r²SCAN gives Mg2Ge (P-62m) an elastic modulus c11 of 116 GPa, an elastic modulus c12 of 35.7 GPa, an elastic modulus c13 of 27.6 GPa, an elastic modulus c33 of 114 GPa and an elastic modulus c44 of 27.9 GPa.
r²SCAN gives PrRhSi2 (Cmcm) an elastic modulus c44 of 56.8 GPa, an elastic modulus c55 of 38.4 GPa and an elastic modulus c66 of 58.0 GPa.
r²SCAN gives tetragonal SrLa₄Pt₄ (I4/m) an elastic modulus c11 of 78.6 GPa, an elastic modulus c12 of 31.8 GPa, an elastic modulus c13 of 33.0 GPa, an elastic modulus c33 of 113 GPa, an elastic modulus c44 of 16.2 GPa and an elastic modulus c66 of 20.2 GPa.
r²SCAN gives monoclinic Ag₂Cr₂SbS₆ (C2/m) an elastic modulus c44 of 0.6 GPa, an elastic modulus c55 of 1.6 GPa, an elastic modulus c66 of 38.6 GPa, an elastic modulus c15 of 0.8 GPa, an elastic modulus c25 of 2.9 GPa and an elastic modulus c35 of 6.0 GPa.
r²SCAN gives triclinic MgIn₃Ga (P-1) an elastic modulus c24 of 1.3 GPa, an elastic modulus c25 of 0.8 GPa, an elastic modulus c26 of 0.2 GPa, an elastic modulus c34 of 0.1 GPa, an elastic modulus c35 of 0.4 GPa and an elastic modulus c36 of 0.1 GPa.
r²SCAN gives K3Cu(CN)4 (R3c) an elastic modulus c11 of 26.0 GPa, an elastic modulus c12 of 10.8 GPa, an elastic modulus c13 of 15.4 GPa, an elastic modulus c33 of 36.4 GPa, an elastic modulus c44 of 6.3 GPa and an elastic modulus c14 of 1.4 GPa.
r2SCAN+U gives monoclinic CaNiF₄ (C2/c) an elastic modulus c44 of 43.3 GPa, an elastic modulus c55 of 42.4 GPa, an elastic modulus c66 of 34.3 GPa, an elastic modulus c15 of -3.0 GPa, an elastic modulus c25 of -2.9 GPa and an elastic modulus c35 of -2.7 GPa.
r2SCAN+rVV10 gives monoclinic C₆H₁₄AgClN₂O₄ (P2₁/m) an elastic modulus c46 of 1.4 GPa.